[vdW-DF-C09] trigonal Bi2SiN2O2 (P-3m1): effective mass of electrons = 0.56 m_0
[r²SCAN+SOC] tetragonal CoNi2Al3 (P4/mmm), cell parameters taken from CoNi2Ga3: theoretical E_gap = 0.00 eV